Calculated properties

1. reaction Rh(CH2CHCHCH2)(Cp)* → Rh(CH2CHCHCH2)* + (Cp)* on Rh(111) precovered with 7.6 CO per nm², 1.57 nm² cell: r²SCAN+rVV10//rev-vdW-DF2 (remark: the same calculation in rev-vdW-DF2 missed its lab check on clean surfaces' barriers; an adsorbate's ring lies on the surface, and has nearly left its metal; the slab's lower magnetic state isn't used) activation barrier from the adsorbed reactant 0.13 eV
2. the reaction CHCHCO* → CHCHC* + O* on Ir(100): optB88-vdW//rev-vdW-DF2 (remark: the same calculation in rev-vdW-DF2 missed its lab check) activation barrier from the adsorbed reactant 0.87 eV
3. reaction Al(CH3)2(Cp)* → Al(CH3)(Cp)* + CH3* on Al-terminated NiAl(100): RPBE//rev-vdW-DF2 (remark: an adsorbate's ring lies on the surface, and has nearly left its metal) activation barrier from the adsorbed reactant 0.50 eV
4. dissociation of adsorbed N2H4 into adsorbed NH2NH and H on NH-precovered Ru(10-15) (8.9 NH per nm²), 1.35 nm² cell: rev-vdW-DF2 (remark: this method missed its lab check on clean surfaces' barriers) activation barrier from the adsorbed reactant 0.69 eV, reverse activation barrier from the separately adsorbed products 0.80 eV, energy of the transition state less that on the clean surface, both relative to the gas 0.98 eV
5. the reaction MoH2Cp2* → MoH2(Cp)* + (Cp)* on Mo(110) precovered with 10.3 CO per nm², 1.75 nm² cell: optB88-vdW//rev-vdW-DF2 (remark: the same calculation in rev-vdW-DF2 missed its lab check on clean surfaces' barriers; an adsorbate's ring lies on the surface, and has nearly left its metal; an adsorbed state may be short-lived; the saddle has no imaginary mode on a rigid slab) activation barrier from the adsorbed reactant 0.54 eV